Computed values

Ge7Si7C2 [P1], Si-site Co (Co_Si) (site 2 of 7), 1 of 14 replaced
functional: MS0
remark: doubtful: it includes the strain energy of another functional's geometry
substitution energy: 1.28 eV

Y5Ir3 [Cc], Y-site Lu (Lu_Y) (5-fold site), 1 of 20 replaced
functional: rev-vdW-DF2
remark: doubtful: it includes the strain energy of another functional's geometry
substitution energy: -0.09 eV

CdHg2Zn5S8 [P3m1], Se substituting for S (site 5 of 8), 1 in 24
functional: r2SCAN
substitution energy: 0.24 eV

C54-TiSi2, Si-site Re (Re_Si), 1 of 24 replaced
functional: r2SCAN+SOC
remark: doubtful: it includes the strain energy of another functional's geometry
substitution energy: 1.59 eV

Ti2ZnSn [P4/mmm], Sn-site Pb (Pb_Sn), 1 of 8 replaced
functional: PBEsol
substitution energy: 0.90 eV

PdAl2 [Fm-3m], Al-site Pb (Pb_Al), 1 of 32 replaced
functional: SOGGA
remark: doubtful
substitution energy: 1.10 eV

Sr3InO [Pm-3m], In-site Ga (Ga_In), 1 of 8 replaced
functional: HSE06
substitution energy: 0.42 eV

Ga2S2Te [I4_1md], Ga-site Li (Li_Ga), 1 of 12 replaced
functional: PET-OMat-S (machine-learned potential)
substitution energy: 0.23 eV

RhNi3Al4 [P4/mmm], Ni-site Cu (Cu_Ni) (site 1 of 2), 1 of 12 replaced
functional: PET-OMat-S (machine-learned potential)
substitution energy: 0.82 eV

AuInSn [P42/mmc], Al substituting for Sn, 1 in 8
functional: HSE06
remark: doubtful
substitution energy: -0.20 eV

BaMgAg [Pnma], Mg-site Pb (Pb_Mg), 1 of 8 replaced
functional: HSE06
substitution energy: -0.83 eV

WMn4Ru [F-43m], W-site Hf (Hf_W), 1 of 4 replaced
functional: r2SCAN+rVV10
remark: doubtful: it includes the strain energy of another functional's geometry
substitution energy: -0.38 eV

Mo3S4 [R-3], Cl substituting for S (3-fold site), 1 in 16
functional: r2SCAN+D3(BJ)
substitution energy: -0.53 eV

La2Pd3AuSb4 [C222], Sb-site As (As_Sb) (site 2 of 3), 1 of 12 replaced
functional: r2SCAN+SOC
remark: doubtful: it includes the strain energy of another functional's geometry
substitution energy: -0.16 eV

Rb3FeO3 [C2/m], Fe-site Co (Co_Fe), 1 of 6 replaced
functional: r2SCAN
substitution energy: 1.14 eV

La2Au4ZnGa3 [P-4m2], Ga-site Li (Li_Ga) (5-fold site), 1 of 12 replaced
functional: r2SCAN
remark: doubtful
substitution energy: 0.49 eV

TiWMoAl9 [Fmm2], Al-site Zn (Zn_Al) (next to 8 Al, 1 Mo, 1 Ti and 2 W), 1 of 27 replaced
functional: PBEsol
substitution energy: -0.08 eV

In5AlP5Sb [P3m1], P-site Ge (Ge_P) (site 2 of 5), 1 of 15 replaced
functional: PBEsol
substitution energy: 1.15 eV

Pb3Cd4S5Se2 [P1], Pb-site Sn (Sn_Pb) (site 3 of 3), 1 of 6 replaced
functional: HSE06
remark: doubtful: it includes the strain energy of another functional's geometry
substitution energy: 0.44 eV

Hf4Co7Ge6 [Im-3m], Hf-site Zr (Zr_Hf), 1 of 8 replaced
functional: r2SCAN
substitution energy: -0.12 eV

RuCuAl2 [Fm-3m], Ge substituting for Al, 1 in 16
functional: HSE06
substitution energy: 1.26 eV

In2Se [P6_3/mmc], In-site Pb (Pb_In), 1 of 16 replaced
functional: MACE-MPA-0 (machine-learned potential)
substitution energy: 0.21 eV

LaAgIn5 [P4/mmm], La-site Sr (Sr_La), 1 of 4 replaced
functional: MACE-MPA-0 (machine-learned potential)
substitution energy: 0.67 eV

Sr2SnO4 [Cmce], Sr-site Ta (Ta_Sr), 1 of 8 replaced
functional: r2SCAN
substitution energy: 3.27 eV

HfIn2 [P4/mmm], In-site Sn (Sn_In), 1 of 16 replaced
functional: r2SCAN
substitution energy: -0.28 eV

Ruddlesden-Popper Sr2TiO4 [I4/mmm], O-site P (P_O) (next to 2 Ti), 1 of 20 replaced
functional: HSE06
substitution energy: 8.34 eV

Sc4In2AlN7 [C2/m], Sc-site Ti (Ti_Sc) (site 2 of 2), 1 of 8 replaced
functional: SevenNet-l3i5+D3(BJ) (machine-learned potential)
substitution energy: 0.82 eV

Ga2Al4AsSb5 [P3m1], Al-site Pb (Pb_Al) (site 2 of 4), 1 of 16 replaced
functional: SevenNet-l3i5 (machine-learned potential)
substitution energy: 0.72 eV

Sn3PtS6Se2 [P3m1], Se-site Sb (Sb_Se) (next to 3 Pt), 1 of 6 replaced
functional: rVV10
substitution energy: 0.66 eV

D022 TiAl3 [I4/mmm], Al-site Co (Co_Al) (site 1 of 2), 1 of 27 replaced
functional: r2SCAN
substitution energy: 1.19 eV

hexagonal W2N3, N-site C (C_N) (3-fold site), 1 of 24 replaced
functional: SG4
remark: doubtful: it includes the strain energy of another functional's geometry
substitution energy: 2.41 eV

Sc2In3AlN6 [P31m], N-site As (As_N) (next to 3 In and 1 Sc), 1 of 18 replaced
functional: HSE06
remark: doubtful: it includes the strain energy of another functional's geometry
substitution energy: 1.91 eV